DFT results

Compound  Space group  System  Functional  Nearest-neighbor B-Ga distance (charge state -1) [Å]
GaAlSb2  P-4m2  interstitial B, an ordered alloy  r²SCAN+rVV10  2.04